Calculated properties

| crystal | space group | functional | result |
|---|---|---|---|
| Zn4CsSb3O12 | #146 | r2SCAN meta-GGA | shortest Sb–O distance 1.94 Å; shortest Zn–O distance 1.95 Å; shortest Cs–O distance 2.87 Å |
| LiTlCe$_{2}$S$_{4}$ | Cmcm | r²SCAN+rVV10 | shortest Li–S distance 2.38 Å; shortest Ce–S distance 2.83 Å; shortest Tl–S distance 3.21 Å |
| NaCuF$_{5}$ | C2/c | r2SCAN meta-GGA | shortest Cu–F distance 1.75 Å; shortest Na–F distance 2.26 Å |
| CH3CoNa3O7P2 | P21/m | r²SCAN+rVV10 | shortest H–O distance 0.96 Å; shortest H–C distance 1.09 Å; shortest P–O distance 1.53 Å; shortest Co–O distance 2.00 Å; shortest Na–O distance 2.22 Å |
| K$_{2}$ThPuSe$_{4}$ | P2/m | r²SCAN+rVV10 | shortest Th–Se distance 2.91 Å; shortest Pu–Se distance 2.99 Å; shortest K–Se distance 3.26 Å |
| W$_{2}$RuIr | Pmma | r2SCAN meta-GGA | shortest W–Ru distance 2.73 Å; shortest W–Ir distance 2.75 Å |
| Cu$_{2}$CdI$_{4}$ | P$\bar{4}$2m | r²SCAN+rVV10 | shortest Cu–I distance 2.61 Å; shortest Cd–I distance 2.80 Å |
| C13H12BrCl2NO5 | P-1 | r²SCAN+rVV10 | shortest C–H distance 1.08 Å; shortest C–O distance 1.21 Å; smallest carbon–carbon separation d$_{min}$ 1.33 Å; shortest C–N distance 1.37 Å; shortest C–Cl distance 1.68 Å; shortest C–Br distance 1.86 Å |
| C$_{19}$H$_{12}$Cl$_{2}$N$_{2}$O$_{4}$ | P$\bar{1}$ | r²SCAN+rVV10 | shortest C–Cl distance 1.73 Å |
| Rh3InSnS2 | R-3m | r2SCAN meta-GGA | shortest Rh–S distance 2.28 Å; shortest Rh–Sn distance 2.76 Å; shortest Rh–In distance 2.85 Å |
| BaAlH$_{4}$I | C2/m | r2SCAN meta-GGA | shortest Al–H distance 1.60 Å; shortest Ba–H distance 2.53 Å; shortest H–I distance 3.45 Å |
| Ca4InSi | C2/c | r2SCAN meta-GGA | shortest Ca–Si distance 2.98 Å; shortest Ca–In distance 3.28 Å |
| BaSr$_{3}$Mn$_{4}$O$_{12}$ | P$\bar{6}$m2 | r²SCAN+U | shortest Mn–O distance 1.89 Å; shortest Sr–O distance 2.74 Å; shortest Ba–O distance 2.75 Å |
| Fe$_{2}$PtAl$_{3}$ | P4/mmm | r2SCAN meta-GGA | shortest Fe–Al distance 2.51 Å; shortest Pt–Al distance 2.65 Å |
| Ba$_{2}$Ta$_{2}$S$_{7}$ | C2/m | r²SCAN+rVV10 | shortest Ta–S distance 2.23 Å; shortest Ba–S distance 3.13 Å |
| K2LiIrH6 | P-3m1 | r2SCAN meta-GGA | shortest Ir–H distance 1.68 Å; shortest Li–H distance 2.02 Å; shortest K–H distance 2.81 Å |